Mo4SSeTe6 [Pm]
functional: GLLB-SC
hole mass (harmonic mean over directions): 1.550 m_e

Al4TeSeS2 [P3m1]
functional: HSE06@PBE
calculated band gap: 1.09 eV

Zn₆GaAl₃O₁₂ [Cm], -1% biaxial strain in the (001) plane
functional: r²SCAN
volume: 10.6 Å³ per atom

LaYTaNbO8 [P2], +1.5% biaxial strain in the (001) plane, other dimensions held
functional: PBE
hole mass (harmonic mean over directions): 1.896 m_e
energy relative to the unstrained cell: 5.228 meV/atom
mean in-plane stress, positive in tension: 4.031 GPa

spinel cadmium gallate, -1% biaxial strain in the (001) plane
functional: MACE-MPA-0 (machine-learned potential)
energy relative to the unstrained cell: 0.927 meV/atom
mean in-plane stress, positive in tension: -1.244 GPa

B2 MgSc [Pm3̄m], +1.6% uniaxial strain along [110]
functional: MS2
density of states within about 0.2 eV of the Fermi level: 1.060 states/eV per atom
mean Fermi velocity: 3.610 10⁵ m/s

W₄Se₇Te [P3m1], -3% biaxial strain in the (0001) plane
functional: rev-vdW-DF2
calculated band gap: 0.73 eV

TaMo₂N₃ [P3̄m1]
functional: PBEsol
volume: 10.1 Å³ per atom